Simulation summary

A B atom occupying a C lattice site in 4H-SiC (4H polytype, charge -1, C3v symmetry, atom: the defect's B, with 4 Si as neighbours) was studied in r2SCAN, where its Einstein wavenumber ν̃_E in the stiffest direction with the remaining atoms held fixed equals 819 cm-1, its second-highest vibrational wavenumber from the single-atom partial Hessian (all other atoms frozen) equals 815 cm-1 and its Einstein wavenumber along the softest principal axis (all other atoms fixed) equals 812 cm-1. Within RPBE at r²SCAN's lattice, a P atom occupying a Si lattice site in α-quartz SiO2 (charge +1, C2 symmetry, atom: the defect's P, with 4 O as neighbours) is found to have an Einstein wavenumber ν̃_E in the stiffest direction with the remaining atoms held fixed of 749 cm-1. Within r2SCAN, a complex of a Zr atom occupying a Hf lattice site and N at an interstitial site in m-HfO2 (charge -1, at a 3-fold site of O, C1 symmetry, atom: the defect's N, with 1 O, 2 Hf and 1 Zr as neighbours) is found to have an Einstein wavenumber ν̃_E in the stiffest direction with the remaining atoms held fixed of 674 cm-1, a second-highest vibrational wavenumber from the single-atom partial Hessian (all other atoms frozen) of 623 cm-1 and an Einstein wavenumber along the softest principal axis (all other atoms fixed) of 468 cm-1. Within r2SCAN, interstitial N next to interstitial N in diamond cubic Si [Fd-3m] (charge 0, C2h symmetry, atom: one of the defect's two N, with 3 Si as neighbours) is found to have an Einstein wavenumber ν̃_E in the stiffest direction with the remaining atoms held fixed of 959 cm-1, a second-highest vibrational wavenumber from the single-atom partial Hessian (all other atoms frozen) of 656 cm-1 and an Einstein wavenumber along the softest principal axis (all other atoms fixed) of 293 cm-1. A complex of a missing Si atom and O at an interstitial site in β-Si3N4 (charge -3, Cs symmetry, atom: the defect's O, with 1 N as neighbours) was studied in HSE06 at r²SCAN's lattice (remark: the defect has a further local mode, which wasn't calculated), where its Einstein wavenumber ν̃_E in the stiffest direction with the remaining atoms held fixed equals 878 cm-1. Within r2SCAN, Al on Ga's site next to interstitial N in wurtzite GaN [P63mc] (charge -1, C1 symmetry, atom: the defect's Al, with 5 N as neighbours) is found to have an Einstein wavenumber ν̃_E in the stiffest direction with the remaining atoms held fixed of 520 cm-1, a second-highest vibrational wavenumber from the single-atom partial Hessian (all other atoms frozen) of 448 cm-1 and an Einstein wavenumber along the softest principal axis (all other atoms fixed) of 423 cm-1. A N atom occupying an O lattice site in cubic Y2O3 (charge -1, C1 symmetry, atom: the defect's N, with 4 Y as neighbours) was studied in r2SCAN, where its Einstein wavenumber ν̃_E in the stiffest direction with the remaining atoms held fixed equals 602 cm-1, its second-highest vibrational wavenumber from the single-atom partial Hessian (all other atoms frozen) equals 491 cm-1 and its Einstein wavenumber along the softest principal axis (all other atoms fixed) equals 457 cm-1. A complex of a C atom occupying an O lattice site and a Mg atom occupying an Al lattice site in sapphire (Al2O3) (charge +1, C1 symmetry, atom: the defect's C, with 2 O, 2 Al and 1 Mg as neighbours) was studied in r2SCAN, where its Einstein wavenumber ν̃_E in the stiffest direction with the remaining atoms held fixed equals 801 cm-1, its second-highest vibrational wavenumber from the single-atom partial Hessian (all other atoms frozen) equals 710 cm-1 and its Einstein wavenumber along the softest principal axis (all other atoms fixed) equals 591 cm-1.